{"compound": "LaMgON", "space_group": "Pca21", "method": "DFT (r2SCAN)", "electron density of states mass [m_e]": 1.9, "effective density of conduction states at 300 K [per cm³]": 6.6e+19, "distance to the next conduction band [eV]": 0.29, "hole mass [m_e]": 0.97, "hole density of states mass [m_e]": 1.8, "effective density of valence states at 300 K [per cm³]": 6.3e+19}
{"compound": "CuAg₂P₄O₁₂", "space_group": "#15", "method": "DFT (r2SCAN)", "electron density of states mass [m_e]": 16, "effective density of conduction states at 300 K [per cm³]": 1.6e+21, "distance to the next conduction band of its spin [eV]": 0.00, "distance to the conduction bottom of the other spin [eV]": 2.01, "hole mass [m_e]": 5.1, "hole density of states mass [m_e]": 9.8}